{"formula": "orthorhombic PtSi", "sg": "Pnma", "xc": "MS2", "density of states within about 0.2 eV of the Fermi energy [states/eV per atom]": 0.228}
{"formula": "PbSi2C2Sn", "sg": "P3m1, No. 156", "xc": "DFT-PBEsol", "density of states within about 0.2 eV of the Fermi energy [states/eV per atom]": 0.314}
{"formula": "HfNbV2O8", "sg": "P2/m, No. 10", "xc": "CHGNet 0.3.0 (machine-learned potential)", "K0 [GPa]": 184}
{"formula": "HfSi6C7", "sg": "R3m, No. 160", "xc": "MACE-MPA-0 (machine-learned potential)", "E_form [eV per atom]": -0.2}
{"formula": "In4TeS3", "case": "free-standing 2D crystal", "xc": "HSEsol", "computed electronic band gap [eV]": 2.5}
{"formula": "CsHgMoS4", "sg": "F-43m, No. 216", "xc": "DFT-r2SCAN", "average volume per atom [Å³/atom]": 49}
{"formula": "Mg6SSe5", "sg": "Cm", "xc": "PBE0", "computed electronic band gap [eV]": 4.3}
{"formula": "Mn2SSe", "sg": "C2/m, No. 12", "xc": "DFT-PBEsol", "a-axis lattice constant [angstrom]": 6.295, "lattice parameter b [angstrom]": 3.655, "c lattice constant [angstrom]": 6.345, "ρ [g/cm3]": 5.339, "average distance from each atom to its closest neighbor [angstrom]": 2.539, "conventional unit-cell parameter β [degrees]": 109.7}
{"formula": "w-BN", "sg": "P63mc", "case": "+2.4% uniaxial strain along [1-100], other dimensions held", "xc": "GLLB-SC", "electron effective mass m* [mₑ]": 0.43}
{"formula": "Na2La2Ti3O10", "sg": "I4/mmm, No. 139", "xc": "DFT-r2SCAN", "remark": "doubtful", "directionally averaged hole effective mass (harmonic mean) [mₑ]": 1.617}
{"formula": "HgZn3S3Te", "sg": "Cm, No. 8", "xc": "DFT (LDA)", "remark": "doubtful: it includes the strain energy of another functional's geometry", "E_form [eV per atom]": -0.5}
{"formula": "Ta2NbN3", "sg": "R32", "case": "-0.8% biaxial strain in the (10-10) plane", "xc": "DFT (LDA)", "ΔE vs. the undeformed cell [meV/atom]": 3.780, "avg. in-plane stress (+ = tension) [GPa]": -6.902}